Calculated properties

DFT (r2SCAN) gives Zn on the Si site at the (011) twin boundary in C54 TiSi2 (most stable site, one solute atom per 1.13 nm², with a the shortest axis and c the longest) a d_min(Zn-Si) at the Zn solute of 2.33 Å, a d_min(Zn-Ti) at the Zn solute of 2.54 Å, a Zn solute charge from Bader analysis of -0.24 e and a Zn solute Voronoi volume of 14.4 Å3.
DFT (r2SCAN) predicts that Zn_Si at the (112)[1-10] symmetric tilt grain boundary in C11b MoSi2 (most energetically favourable site, 1 impurity atom per 0.82 nm²) has a d_min(Zn-Si) at the Zn solute of 2.24 Å, a d_min(Zn-Mo) at the Zn solute of 2.55 Å, a Zn solute charge from Bader analysis of -0.08 e and a Zn solute Voronoi volume of 14.1 Å3.